{"compound": "NbRu2Al intermetallic", "space_group": "P4/mmm", "system": "(100) plane strained biaxially by -1.5%, remaining dimensions unchanged", "method": "MACE-MPA-0 (machine-learned potential)", "energy relative to the unstrained structure [meV/atom]": 13.54, "⟨σ_∥⟩ (tension positive) [GPa]": -10.06}
{"compound": "barium copper bismuth sulfide BaCuBiS3", "space_group": "P21/m", "system": "ε = +1.5% along [010], all other strain components zero", "method": "MACE-MPA-0 (machine-learned potential)", "energy relative to the unstrained structure [meV/atom]": 1.555, "uniaxial stress (tension positive) [GPa]": 1.256}
{"compound": "K2ZrTiO6", "space_group": "Cm", "system": "+0.8% uniaxial strain along [100]", "method": "r2SCAN+rVV10", "energy relative to the unstrained structure [meV/atom]": 0.278, "uniaxial stress (tension positive) [GPa]": 0.838}
{"compound": "magnesium cadmium zinc selenide Mg2CdZn2Se5", "space_group": "I-4m2", "system": "+2.4% axial strain in the [100] direction", "method": "PET-MAD-S 1.6 (machine-learned potential)", "energy relative to the unstrained structure [meV/atom]": 2.628, "uniaxial stress (tension positive) [GPa]": 1.412}